According to r2SCAN, lead cyanamide (Pnma) has a total magnetic moment per atom of 0.00 μ_B/atom.
At the r2SCAN level, SnAg2Cs2S4 (P42/mcm) shows a total magnetic moment per atom of 0.00 μ_B/atom.
At the r2SCAN+rVV10 level, Ir2SrGe2 (I4/mmm) shows a total magnetic moment per atom of 0.00 μ_B/atom.
At the r2SCAN+rVV10 level, SnPbO4 (P2/c) shows a total magnetic moment per atom of 0.00 μ_B/atom.
At the r2SCAN+rVV10 level, chalcopyrite lithium indium telluride shows a total magnetic moment per atom of 0.00 μ_B/atom.
According to r2SCAN+rVV10, PtBa3N (Pnma) has a total magnetic moment per atom of 0.00 μ_B/atom.
According to PBEsol, zircon-type neodymium chromate(V) (remark: 4f moments left out; the magnetic order is undecided) has a total magnetic moment per atom of 0.17 μ_B/atom.
At the r2SCAN+D4 level, Cd3(OH)6·2H2O (P-1) shows a total magnetic moment per atom of 0.00 μ_B/atom.
At the r2SCAN level, Th3C2NF (R-3m) shows a total magnetic moment per atom of 0.00 μ_B/atom.
According to r2SCAN, D88 Zr5Si3 has a total magnetic moment per atom of 0.00 μ_B/atom.
According to r2SCAN, AgY2KS4 (R3m) has a total magnetic moment per atom of 0.00 μ_B/atom.
According to r2SCAN, Mn2Co2NiSb2 (P-4m2) has a total magnetic moment per atom of 1.46 μ_B/atom.
According to r2SCAN, AcB2P2O2N5 (Pmn21) has a total magnetic moment per atom of 0.00 μ_B/atom.
According to r2SCAN, Ir2W (C2/c) has a total magnetic moment per atom of 0.00 μ_B/atom.
At the r2SCAN level, Al2Mg2O5 (P-3m1) shows a total magnetic moment per atom of 0.00 μ_B/atom.
According to r2SCAN, Nb5SiSb2 (I4/mcm) has a total magnetic moment per atom of 0.00 μ_B/atom.